| formula | case | method | remark | result |
|---|---|---|---|---|
| OH,H-co-terminated Si(100)-(2×1), one OH and one H per dimer, with same-side placement of every OH in the row | etch step (*Si)2(*SiH)Si(OH) + HF(g) → (*Si)2SiF(OH) + *SiH2 (HF breaking the Si-Si dimer bond), 1.18 nm² cell | ωB97M-V//r²SCAN+rVV10 with a CCSD(T) cluster correction | not checked against measurements | pre-reaction adsorption energy, negative for a bound state -0.65 eV; energy of reaction, separated reactants to product -1.50 eV |
| amorphous SiO2 with 4.1 OH per nm² | reaction O-SiHMe(OEt)* + H2O → O-SiHMe(OH)* + EtOH (co-reactant's ligand exchange; following O-H* + SiHMe(OEt)2 → O-SiHMe(OEt)* + EtOH; the grafted Si is bonded to one O of the surface), 1.45 nm² cell | r²SCAN+rVV10 | not checked against measurements; one patch of a glass that a learned potential made | adsorption energy prior to reaction, negative for binding -0.50 eV; reaction energy from separated reactants to separated products 0.25 eV; reaction energy ΔE, separated reactants → separated products, at the most favorable site found 0.20 eV; energy change from separated reactants to products still adsorbed on the surface -0.20 eV; desorption energy of the gas-phase product 0.45 eV |